First-principles data

[r2SCAN+U] LaCeAl2O6 (space group P4/mmm): atomic volume = 10.8 A^3/atom